DFT results

orthorhombic SrCaCuGe$_2$Si (space group Fmmm) / r2SCAN / mean Bader charge (Sr): 1.37 e / mean Bader charge (Ca): 1.43 e / mean Bader charge (Cu): -0.47 e / mean Bader charge (Ge): -0.89 e / mean Bader charge (Si): -0.54 e